Simulation summary

zirconium vanadium carbide (Zr2VC) (space group P6_3/mmc, hexagonal), (11-20) facet, 8.0-Å-thick slab by r2SCAN meta-GGA (remark: doubtful: the cell, or its vacuum, may be too small for this result) -> surface energy 1.6 J/m2
intermetallic Ag5Sn(010) surface (space group Cmmm, orthorhombic), 12.1-Å-thick slab by r2SCAN meta-GGA -> surface energy 1.1 J/m2
V2Mo5 (space group C2/m), (001) surface, 6.8 Å film by r2SCAN meta-GGA -> surface energy 3.5 J/m2
lanthanum yttrium sulfide (LaYS3) (space group P2_1/m, monoclinic), (110) facet, 10.6-Å-thick slab by r2SCAN+SOC (remark: doubtful: it includes the strain energy of another functional's geometry) -> surface energy 0.8 J/m2
ZnO (space group I4cm), (110) surface, 13.5 Å film by rigid-ion Morse (force field) -> surface energy 1.0 J/m2
magnesium yttrium copper germanide (Mg2YCu2Ge2) (space group R-3m, rhombohedral), (11-20) facet, 6.3-Å-thick slab by DFT (PBEsol) (remark: doubtful: the cells may differ in a second way, such as a distortion that only some of them made, so their differences needn't come from the stated change) -> surface energy 1.2 J/m2
AgCuAl3 (space group I4mm), (110) surface, 4.0 Å film by r2SCAN+D4 -> surface energy 1.4 J/m2
BaEu2NiO5 (space group Immm), (100) surface, 7.5 Å film by DFT (PBEsol) -> surface energy 1.0 J/m2